Simulation summary

trigonal TlY(SeO4)2 (P-3m1) by r²SCAN with spin–orbit coupling -> magnitude of the valence-band spin splitting 0.00 meV, spin-splitting coefficient α_VB 0.00 eV Å, spin-orbit-induced spin splitting in the conduction band 0.00 meV, spin-splitting coefficient α_CB 0.00 eV Å
monoclinic FrK4H5 (C2/m) by r²SCAN with spin–orbit coupling -> magnitude of the valence-band spin splitting 0.00 meV, spin-splitting coefficient α_VB 0.00 eV Å, spin-orbit-induced spin splitting in the conduction band 0.00 meV, spin-splitting coefficient α_CB 0.00 eV Å
grossular (Ca3Al2Si3O12) by r²SCAN with spin–orbit coupling -> magnitude of the valence-band spin splitting 0.00 meV, spin-splitting coefficient α_VB 0.00 eV Å, spin-orbit-induced spin splitting in the conduction band 0.00 meV, spin-splitting coefficient α_CB 0.00 eV Å
Ge3TeSe2 (P21/m) by r²SCAN with spin–orbit coupling -> magnitude of the valence-band spin splitting 0.00 meV, spin-splitting coefficient α_VB 0.00 eV Å, spin-orbit-induced spin splitting in the conduction band 0.00 meV, spin-splitting coefficient α_CB 0.00 eV Å
monoclinic Al3BN4 (Cm) by r²SCAN with spin–orbit coupling -> magnitude of the valence-band spin splitting 0.00 meV, spin-orbit-induced spin splitting in the conduction band 0.00 meV
orthorhombic Cs4Mg3H10 (Cmce) by r²SCAN with spin–orbit coupling -> magnitude of the valence-band spin splitting 0.00 meV, spin-splitting coefficient α_VB 0.00 eV Å, spin-orbit-induced spin splitting in the conduction band 0.00 meV, spin-splitting coefficient α_CB 0.00 eV Å
tetragonal RbPdAsS4 (I4/mcm) by r²SCAN with spin–orbit coupling -> magnitude of the valence-band spin splitting 0.00 meV, spin-splitting coefficient α_VB 0.00 eV Å, spin-orbit-induced spin splitting in the conduction band 0.00 meV, spin-splitting coefficient α_CB 0.00 eV Å
triclinic C16H10Br12 (P-1) by r²SCAN with spin–orbit coupling -> magnitude of the valence-band spin splitting 0.00 meV, spin-splitting coefficient α_VB 0.00 eV Å, spin-orbit-induced spin splitting in the conduction band 0.00 meV, spin-splitting coefficient α_CB 0.00 eV Å
monoclinic Cs6H5I (C2/m) by r²SCAN with spin–orbit coupling -> magnitude of the valence-band spin splitting 0.00 meV, spin-splitting coefficient α_VB 0.00 eV Å, spin-orbit-induced spin splitting in the conduction band 0.00 meV, spin-splitting coefficient α_CB 0.00 eV Å
rhombohedral CsK2Cu3P2 (R-3m) by r²SCAN with spin–orbit coupling -> magnitude of the valence-band spin splitting 0.00 meV, spin-splitting coefficient α_VB 0.00 eV Å, spin-orbit-induced spin splitting in the conduction band 0.00 meV, spin-splitting coefficient α_CB 0.00 eV Å
rhombohedral Sr3BiRhO6 (R-3c) by r²SCAN with spin–orbit coupling -> magnitude of the valence-band spin splitting 0.00 meV, spin-splitting coefficient α_VB 0.00 eV Å, spin-orbit-induced spin splitting in the conduction band 0.00 meV, spin-splitting coefficient α_CB 0.00 eV Å
orthorhombic CsAuThSe3 (Cmcm) by r²SCAN with spin–orbit coupling -> magnitude of the valence-band spin splitting 0.00 meV, spin-splitting coefficient α_VB 0.00 eV Å, spin-orbit-induced spin splitting in the conduction band 0.00 meV, spin-splitting coefficient α_CB 0.00 eV Å
trigonal MgVAsO6 (P-31c) by r²SCAN with spin–orbit coupling -> magnitude of the valence-band spin splitting 0.00 meV, spin-splitting coefficient α_VB 0.00 eV Å, spin-orbit-induced spin splitting in the conduction band 0.00 meV, spin-splitting coefficient α_CB 0.00 eV Å
KAlH4 (I41/a) by r²SCAN with spin–orbit coupling -> magnitude of the valence-band spin splitting 0.00 meV, spin-splitting coefficient α_VB 0.00 eV Å, spin-orbit-induced spin splitting in the conduction band 0.00 meV, spin-splitting coefficient α_CB 0.00 eV Å
rhombohedral CaZnAsBr (R-3m) by r²SCAN with spin–orbit coupling -> magnitude of the valence-band spin splitting 0.00 meV, spin-splitting coefficient α_VB 0.00 eV Å, spin-orbit-induced spin splitting in the conduction band 0.00 meV, spin-splitting coefficient α_CB 0.00 eV Å
monoclinic Ag2Mg(SeO3)2 (C2/m) by r²SCAN with spin–orbit coupling -> magnitude of the valence-band spin splitting 0.00 meV, spin-splitting coefficient α_VB 0.00 eV Å, spin-orbit-induced spin splitting in the conduction band 0.00 meV, spin-splitting coefficient α_CB 0.00 eV Å